At the rVV10 level, W<sub>2</sub>MoVTe<sub>8</sub> (Pmm2, #25) shows a DOS within ~0.4 eV of E<sub>F</sub> of 0.411 states/eV per atom, a spin polarisation near the Fermi level of -11.66 % and a largest atomic spin magnetic moment of 0.768 μB. According to r2SCAN meta-GGA, the (110) surface of HfNbMnCo (F-43m) (4.3 Å film) has a mean NN distance of 2.491 Å, a slab thickness between the outermost nuclei of 2.616 Å and a closest atom–atom distance of 2.415 Å. According to MACE-MPA-0 (machine-learned potential), iron substituting for gallium (next to 4 N) in Ga<sub>2</sub>AlN<sub>2</sub>P (P3m1, #156) (substituted fraction x = 1/8) has a substitution energy of 1.8 eV. According to r2SCAN+rVV10, Fe<sub>5</sub>CoPd<sub>3</sub>Pt (Pmm2, #25) (remark: doubtful: it includes the strain energy of another functional's geometry) has a mixing energy relative to Fe<sub>5</sub>CoPt<sub>4</sub> and Fe<sub>5</sub>CoPd<sub>4</sub> in the Pmmm structure of -0.125 meV per atom. At the PET-MAD-S 1.6 (machine-learned potential) level, Mg<sub>4</sub>Cd<sub>3</sub>Hg<sub>3</sub>S<sub>2</sub>Se<sub>8</sub> (Pm, #6) shows an E<sub>f</sub> of -0.9 eV/atom. According to HSE06 hybrid DFT, neutral tin on the zinc site (site 2 of 3) in CdZn<sub>3</sub>SnO<sub>6</sub> (R3m, #160) (33-atom host supercell, chemical potentials taken from the elemental phases) (remark: doubtful: it includes the strain energy of another functional's geometry) has a formation energy E<sub>f</sub> of 0.2 eV. At the DFT-LDA level, MgHg<sub>2</sub>Se<sub>3</sub> (Imm2, #44) (remark: doubtful: it includes the strain energy of another functional's geometry) shows an E<sub>f</sub> of -0.5 eV/atom. At the MACE-MPA-0 (machine-learned potential) level, SrBi2HfS6 (R3) shows an elastic constant C<sub>44</sub> of 19.61 GPa, a highest zone-center phonon frequency of the computed cell of 305.2 cm^-1, a VRH Poisson's ratio of 0.373, a polycrystalline longitudinal elastic wave velocity v<sub>l</sub> of 3.622 km s⁻¹, a v<sub>t</sub> (polycrystal) of 1.628 km s⁻¹ and a Debye temperature (elastic) of 182.5 K.